Simulation summary

r²SCAN+U+rVV10 predicts that CrBrCl2 (C2/m, no. 12) has a field gradient Vzz (Cr) of -0.33 ×10²¹ V/m², a field gradient's asymmetry (Cr) of 0.66, a quadrupole coupling size (Cr) of 1.18 MHz, a highest NQR line (Cr) of 0.632 MHz, a field gradient Vzz (Br) of -29.6 ×10²¹ V/m² and a field gradient's asymmetry (Br) of 0.24.